DFT results

A thin (010)-oriented layer of BeZnTe2 (t_film ≈ 8 Å, surface ∥ parent {11-20}_hex) was studied in HSE06, where its computed Eg equals 3.06 eV.